monoclinic hafnium oxide in P21/c, (Si(Hf) + Cu(i)) complex, in the q = +3 charge state / r²SCAN (remark: such values missed their lab check) / average change in oxygen 1s binding energy from its perfect-crystal value for 2 atoms 1.3 Å from the defect center (initial-state approximation) 2.34 eV / ΔE_B(O 1s) w.r.t. perfect bulk (initial-state approx., 1 atom, 2.2 Å from defect center) 0.14 eV / ΔE_B(O 1s) w.r.t. perfect bulk (initial-state approx., 1 atom, 2.5 Å from defect center) 1.03 eV / ΔE_B(O 1s) w.r.t. perfect bulk (initial-state approx., 1 atom, 2.6 Å from defect center) 1.22 eV / ΔE_B(O 1s) w.r.t. perfect bulk (initial-state approx., 1 atom, 2.7 Å from defect center) 0.99 eV / O 1s binding energy shift from the defect-free crystal in the initial-state approximation, for one atom 2.9 Å from the defect centre (lower value of 2 site types at this distance) 1.88 eV